According to r2SCAN+rVV10, the reaction [C6H5S]* + Hf(NMe2)4 → NMe2* + [C6H5S]Hf(NMe2)3 (Hf(NMe2)4 = tetrakis(dimethylamido)hafnium) at a full inhibitor layer of benzenethiol (bound by PhSH → C6H5S* + ½ H2; 5.4 per nm²), less one molecule per cell, on bare copper(111) (1.48 nm² cell) (remark: not checked against measurements) has an E(adsorbed products) − E(separated reactants) of 1.22 eV and an overall reaction energy, separated reactants to separated products of 1.78 eV.
According to DD-PBE0 on HSE06 geometries, a Tc dopant on a Ga site in InGaZnO4 (P2/m, no. 10) (Ga and Zn ordered in rows, charge +3, spin 1/2, about Cs symmetry, nucleus: Ga with 5 O at 1.84 to 2.09 Å, 3.44 Å from the atom with the most spin, mean of 2 alike) has a ⁶⁹Ga quadrupole coupling constant of 44.3 MHz and a Voronoi atomic spin population ρ of 0.001 electrons.